First-principles data

tetragonal Hf₀.₅Zr₀.₅O₂ (P42/nmc) with cation sites 6.25% occupied by Al and O sites 1.56% vacant for compensation and 3.12% vacant uncompensated, zero stress, one Hf₁₅Zr₁₅Al₂O₆₁ special quasirandom structure (SQS) by LDA (remark: the same calculation in r2SCAN+rVV10 missed its lab check) -> energy relative to the polar Pca21 phase 12.4 meV per formula unit
Fd-3m Ge_(1−x)As_x with x = 1.56% (6.8×10²⁰ substitutional As atoms per cm³), regularly spaced neutral dopants, constrained to the pristine r2SCAN cell, no SO coupling, CBM assigned to the L point by r²SCAN (remark: not checked against measurements) -> number of free electrons per dopant 1
oxygen interstitial (O_i) in a-In-Ga-Zn-O with In:Ga:Zn = 2:1:2, at a site where it rests at charge 0 as a peroxide ion, with O bonded to Ga at 2.12 Å, In at 2.23 Å, and O bonded to Ga at 1.94 Å, Zn at 1.97 Å, Fermi level at the conduction band minimum, against ½O2 by HISS (remark: a learned potential made the glass; not checked against measurements, and a related check on crystals missed; one site in one model) -> formation energy (charge 0) 1.06 eV, formation energy (charge -2) -1.08 eV
the reaction CHNH2* → CNH2* + H* on Ni-terminated δ-Ni2Si(100) (axes b < a < c) by harmonic transition-state theory on RPBE//rev-vdW-DF2 -> log10 of the forward rate constant in s⁻¹ (200 °C) 8.2, log10 of the forward rate constant in s⁻¹ (300 °C) 9.3, log10 of the forward rate constant in s⁻¹ (400 °C) 10.0, log10 of the backward rate constant in s⁻¹ (300 °C, per site at unit coverages) 12.0